First-principles data

Within r2SCAN meta-GGA, LuScIn4S8 (C2/m) is found to have an average distance from Sc to its 6 nearest neighbors of 2.620 Å and an average distance from Lu to its 6 nearest neighbors of 2.680 Å.
monoclinic ScAlBi2O6 (scandium aluminum bismuth oxide) (No. 8) was studied in r2SCAN meta-GGA, where its average distance from Sc to its 6 nearest neighbors equals 2.105 Å and its average distance from Al to its 6 nearest neighbors equals 1.952 Å.